According to MACE-MPA-0 (machine-learned potential), NaLaTi2O6 (sodium lanthanum titanate) (space group P4/mmm) has a B0 of 189 GPa.
At the DFT (LDA) level, ordered AlAs0.25P0.75 (space group P-43m) shows a B0 of 86 GPa.
At the PET-MAD-S 1.6 (machine-learned potential) level, PdAuSn8 (space group C222) shows a B0 of 54 GPa.
At the PET-OMat-S (machine-learned potential) level, Li2AlPTe (space group P4/mmm) shows a B0 of 42 GPa.